crystal	symmetry	method	crystallographic density Dx [g/cm³]	ΔE vs. competing phases [meV/atom]	crystal binding energy relative to isolated atoms [eV per atom]	Fermi-level density of states [per eV per atom]
SrCdGe	Pnma	r²SCAN	5.89	-57	2.81	0.09